We ran r²SCAN+rVV10 on BaSnSb2 [I4/mcm] and found that its density is 6.20 g/cm^3, its ΔE vs. competing phases is 7 meV atom⁻¹, its cohesive energy of the solid is 3.49 eV per atom and its density of states at the Fermi energy is 0.15 per eV per atom.
We ran PBEsol on rhombohedral La8PdAu4 [R-3m, no. 166] and found that its density is 7.96 g/cm^3, its ΔE vs. competing phases is 199 meV atom⁻¹ and its density of states at the Fermi energy is 1.09 per eV per atom.
We ran r2SCAN on cubic TbSb [Fm-3m, no. 225] and found that its density is 7.77 g/cm^3, its ΔE vs. competing phases is -298 meV atom⁻¹ and its density of states at the Fermi energy is 0.11 per eV per atom.
We ran r2SCAN on Cd2AsI [I-42d] and found that its density is 5.20 g/cm^3, its ΔE vs. competing phases is 0 meV atom⁻¹ and its cohesive energy of the solid is 1.96 eV per atom.
We ran r²SCAN+U on tetragonal Bi2NiO6 [P42/mnm, no. 136] and found that its density is 8.38 g/cm^3 and its ΔE vs. competing phases is 13 meV atom⁻¹.
We ran r²SCAN+rVV10 on monoclinic BaBiO3 [C2/m] and found that its density is 7.97 g/cm^3, its ΔE vs. competing phases is -23 meV atom⁻¹ and its cohesive energy of the solid is 4.71 eV per atom. In the lab, BaBiO3 (orthorhombic) shows a density of 7.88 g/cm³.
We ran r2SCAN on monoclinic Ca2Pd2Ge [C2/c, no. 15] and found that its density is 5.73 g/cm^3, its ΔE vs. competing phases is 21 meV atom⁻¹, its cohesive energy of the solid is 4.05 eV per atom and its density of states at the Fermi energy is 0.55 per eV per atom.
We ran r²SCAN+rVV10 on triclinic SbAs3Se6 [P-1, no. 2] and found that its density is 5.06 g/cm^3, its ΔE vs. competing phases is 9 meV atom⁻¹ and its cohesive energy of the solid is 2.98 eV per atom.
We ran r2SCAN on hexagonal Hf2TaInC2 [P63/mmc, no. 194] and found that its density is 12.28 g/cm^3, its ΔE vs. competing phases is 3 meV atom⁻¹, its cohesive energy of the solid is 7.21 eV per atom and its density of states at the Fermi energy is 0.23 per eV per atom.
When monoclinic Li2Er2B2SeO10 [P21/c, no. 14] is calculated with r2SCAN, the density is 5.62 g/cm^3 and the ΔE vs. competing phases is 107 meV atom⁻¹.
We ran r²SCAN+rVV10 on monoclinic Sc5GeTe5 [C2/m, no. 12] and found that its density is 5.39 g/cm^3, its ΔE vs. competing phases is 17 meV atom⁻¹, its cohesive energy of the solid is 4.78 eV per atom and its density of states at the Fermi energy is 0.27 per eV per atom.
When rhombohedral Ga3O3N [R-3m, no. 166] is calculated with r²SCAN+rVV10, the density is 6.33 g/cm^3, the ΔE vs. competing phases is 42 meV atom⁻¹ and the cohesive energy of the solid is 4.90 eV per atom.
When orthorhombic Cs2AgZn(SCN)5 [Pmn21, no. 31] is calculated with r²SCAN+rVV10, the density is 2.96 g/cm^3, the ΔE vs. competing phases is 179 meV atom⁻¹ and the cohesive energy of the solid is 4.66 eV per atom.
When orthorhombic Cu2SiTe2S [Imm2, no. 44] is calculated with r2SCAN, the density is 5.37 g/cm^3, the ΔE vs. competing phases is 105 meV atom⁻¹, the cohesive energy of the solid is 3.50 eV per atom and the density of states at the Fermi energy is 0.20 per eV per atom.
When monoclinic Ca4ZnO5 [C2/m, no. 12] is calculated with r2SCAN, the density is 3.94 g/cm^3, the ΔE vs. competing phases is 63 meV atom⁻¹ and the cohesive energy of the solid is 5.23 eV per atom.
We ran r2SCAN on tetragonal Ga2TeS2 [I41md, no. 109] and found that its density is 4.22 g/cm^3, its ΔE vs. competing phases is -22 meV atom⁻¹ and its cohesive energy of the solid is 3.47 eV per atom.
We ran r2SCAN on CrB-type ScSi [Cmcm, no. 63] and found that its density is 3.35 g/cm^3, its ΔE vs. competing phases is -78 meV atom⁻¹, its cohesive energy of the solid is 5.22 eV per atom and its density of states at the Fermi energy is 0.49 per eV per atom. When ScSi (Cmcm) is measured, the density is 3.363 g/cm³ (X-ray).
When cubic Cu2GaSn [Fm-3m, no. 225] is calculated with r2SCAN, the density is 8.11 g/cm^3, the ΔE vs. competing phases is 331 meV atom⁻¹, the cohesive energy of the solid is 3.23 eV per atom and the density of states at the Fermi energy is 0.43 per eV per atom.
When monoclinic ThTe2I2 [C2/m, no. 12] is calculated with rev-vdW-DF2, the density is 6.23 g/cm^3 and the ΔE vs. competing phases is 1 meV atom⁻¹.
When tetragonal Ti5Si4 [P41212, no. 92] is calculated with r2SCAN, the density is 4.30 g/cm^3, the ΔE vs. competing phases is -21 meV atom⁻¹, the cohesive energy of the solid is 5.50 eV per atom and the density of states at the Fermi energy is 0.60 per eV per atom. As measured, Ti5Si4 (P41212) has a density of 4.25 g/cm³ (tetragonal).
When breithauptite (NiSb) is calculated with r2SCAN, the density is 8.75 g/cm^3, the ΔE vs. competing phases is -76 meV atom⁻¹, the cohesive energy of the solid is 3.85 eV per atom and the density of states at the Fermi energy is 0.43 per eV per atom. Experimentally, it has a density of 8.74 g/cm³ (hexagonal, 298 K).
When Rh2Pd3 [R-3m] is calculated with r2SCAN, the density is 12.09 g/cm^3, the ΔE vs. competing phases is 33 meV atom⁻¹, the cohesive energy of the solid is 4.60 eV per atom and the density of states at the Fermi energy is 1.64 per eV per atom.
We ran r2SCAN on tetragonal TaNb4C4 [I4/m, no. 87] and found that its density is 9.02 g/cm^3, its ΔE vs. competing phases is 42 meV atom⁻¹, its cohesive energy of the solid is 7.79 eV per atom and its density of states at the Fermi energy is 0.34 per eV per atom.
When monoclinic Na2GeS3 [P21/c, no. 14] is calculated with r2SCAN, the density is 2.53 g/cm^3, the ΔE vs. competing phases is -10 meV atom⁻¹ and the cohesive energy of the solid is 3.48 eV per atom. In experiments on it, the density is 2.6 g/cm³ (monoclinic, calculated from lattice parameters, X-ray).
We ran r2SCAN on monoclinic Zn2V2O7 [P21/c, no. 14] and found that its density is 4.45 g/cm^3, its ΔE vs. competing phases is 14 meV atom⁻¹ and its cohesive energy of the solid is 5.16 eV per atom.
We ran r2SCAN on LaPS [Pnma] and found that its density is 4.78 g/cm^3, its ΔE vs. competing phases is -66 meV atom⁻¹ and its cohesive energy of the solid is 5.33 eV per atom.
We ran r²SCAN+rVV10 on monoclinic SrWN3 [P21/c, no. 14] and found that its density is 7.13 g/cm^3, its ΔE vs. competing phases is 94 meV atom⁻¹ and its cohesive energy of the solid is 5.78 eV per atom.
When monoclinic CuFeV4O12 [C2, no. 5] is calculated with r²SCAN+U, the density is 3.55 g/cm^3 and the ΔE vs. competing phases is 21 meV atom⁻¹.
We ran r²SCAN+rVV10 on VTe5 [Cmcm] and found that its density is 6.03 g/cm^3, its ΔE vs. competing phases is 73 meV atom⁻¹, its cohesive energy of the solid is 3.11 eV per atom and its density of states at the Fermi energy is 0.12 per eV per atom.
When tetragonal CuZnGa4 [P4/mmm, no. 123] is calculated with r2SCAN, the density is 6.95 g/cm^3, the ΔE vs. competing phases is 50 meV atom⁻¹, the cohesive energy of the solid is 2.79 eV per atom and the density of states at the Fermi energy is 0.28 per eV per atom.
We ran r2SCAN on rhombohedral Nd4Hg3 [R-3, no. 148] and found that its density is 9.82 g/cm^3, its ΔE vs. competing phases is 48 meV atom⁻¹ and its density of states at the Fermi energy is 1.07 per eV per atom.
When cubic Nb2Ru6B [Fm-3m, no. 225] is calculated with r²SCAN+rVV10, the density is 10.89 g/cm^3, the ΔE vs. competing phases is 9 meV atom⁻¹, the cohesive energy of the solid is 6.99 eV per atom and the density of states at the Fermi energy is 0.66 per eV per atom.